non-crystalline Ga-Zn oxide of metal composition Ga:Zn = 1:5, O atom (of a hydroxyl; neighbours Ga at 1.93 Å (which has 4 O), Zn at 2.07 Å (4 O), Zn at 2.31 Å (5 O); H at 0.969 Å; 0.97 Å from the defect) at interstitial H (charge +1; as a hydroxyl; nearest metals Ga at 2.5 Å, Zn at 2.6 Å, Zn at 2.9 Å, Zn at 2.9 Å and Zn at 3.0 Å); r²SCAN ΔSCF (remark: a learned potential made the glass; without the cell's charged background, about 0.2 eV higher per unit of positive charge); ΔE_B(O 1s) with respect to the pristine-film O average 2.24 eV
orthorhombic Hf₀.₅Zr₀.₅O₂(100)/amorphous SiO₂ stack, O atom (bonded to 1 Al at 1.74 Å and 1 Zr at 1.89 Å with an angle of 127°; bonded to the added Al; 0.5 Å into the orthorhombic Hf0.5Zr0.5O2 from the interface) at an O vacancy with 2 Al in place of Hf and Zr beside it (charge 0; 1.1 Å into the orthorhombic Hf0.5Zr0.5O2 from the interface) in a stack; r²SCAN ΔSCF on HSE06 geometries (remark: atoms' shifts narrowly missed their lab check; one small model of the interface; the alloy is an ordered stand-in); O 1s binding energy shift with respect to the same atom without the defect -0.25 eV
HfO₂ on (001) silicon, O atom (bonded to 3 Hf at 2.10 to 2.20 Å; 2.5 Å from the defect's centre; 2.4 Å into the amorphous HfO2 from the interface) at a Si dangling bond (backed by three Si) with added OH (charge 0; 0.5 Å into the amorphous HfO2 from the interface) in a stack; PBEsol ΔSCF on HSE06 geometries (remark: atoms' shifts narrowly missed their lab check; one small model of the interface); O 1s binding energy shift with respect to the same atom without the defect 0.32 eV; initial-state component of the O 1s CLS vs. the same atom in the defect-free cell 0.21 eV; O 1s ΔBE, final-state part (with defect minus without, same atom) 0.11 eV
amorphous Ga2O3, O atom (neighbours Ga at 1.85 Å (which has 4 O), Ga at 1.85 Å (5 O), Ga at 2.06 Å (4 O); 2.12 Å from the defect) at an O vacancy holding two H (charge 0; as two H on metals; the missing O was bonded to 3 Ga; nearest metals Ga at 1.6 Å, Ga at 2.0 Å, Ga at 2.1 Å, Ga at 3.0 Å and Ga at 3.6 Å); HSE06 ΔSCF on r²SCAN geometries (remark: not checked against measurements; a learned potential made the glass); ΔE_B(O 1s) with respect to the pristine-film O average -0.23 eV
bare hexagonal La2O3(0001), surface O atom (bonded to 2 La, and to C of the adsorbate; 1.2 Å above the adsorbate-free surface's top heavy atom) beside reacted hexafluorobutadiene (split into 3 × F (on La) and C4F3 (on La and O)), coverage 0.83 per nm²; r²SCAN ΔSCF on r²SCAN+rVV10 geometries (remark: its lab check passed, but had no case like this; the substrate's O line converged slowly; other products may be lower; a little less sure, as it converged slowly); O 1s relative binding energy (substrate line set to zero) 3.59 eV; final-state term of ΔE_B(O 1s) relative to the substrate peak 1.28 eV
HfZrO4 in Pc, Ta on Hf's site next to a vacancy of Hf, polar orthorhombic phase, Hf and Zr in alternate (001) planes, charge -3, atom: O with 1 Ta at 1.97 Å and 2 Zr at 2.10 to 2.23 Å, 2.0 Å from the defect; PBEsol ΔSCF on r²SCAN geometries (remark: such values missed their lab check); O 1s XPS chemical shift vs. the equivalent site in the defect-free crystal -0.83 eV; O 1s binding energy minus its site-averaged value in the defect-free lattice -0.60 eV
non-crystalline HfO₂ layer over a non-crystalline Al₂O₃ underlayer, O atom (bonded to 2 Al at 1.75 to 1.77 Å with an angle of 110°; 4.8 Å into the amorphous Al2O3 from the interface) in a stack; r²SCAN ΔSCF on HSE06 geometries (remark: atoms' shifts narrowly missed their lab check; one small model of the interface); O 1s XPS peak shift towards higher binding energy from the average position inside the amorphous Al₂O₃ -0.45 eV
non-crystalline In–Ga–Zn oxide with [In]:[Ga]:[Zn] = 3:2:1, O atom (neighbours Ga at 1.78 Å (which has 4 O), In at 2.12 Å (5 O), In at 2.12 Å (6 O); 2.34 Å from the defect) at interstitial H (charge -1; as H on metal; nearest metals Ga at 1.6 Å, In at 2.3 Å, Zn at 2.7 Å, In at 2.8 Å and In at 3.3 Å); HSE06 ΔSCF on r²SCAN geometries (remark: not checked against measurements; a learned potential made the glass; usually not the lowest form at this charge; without the cell's charged background, about 0.2 eV higher per unit of positive charge); ΔE_B(O 1s) with respect to the pristine-film O average 0.11 eV